DFT results

formula; space group; system; method; mean distance to the nearest neighbour [Å]; distance between the film's outermost nuclei [Å]; shortest distance between two atoms [Å]
Hg2SeTe; P-4m2; (100) surface, 15.7 Å film; DFT-r2SCAN; 2.702; 14.14; 2.598
Co7Ga3; C2/m; (100) surface, 11.3 Å film; DFT-PBEsol; 2.388; 10.04; 2.361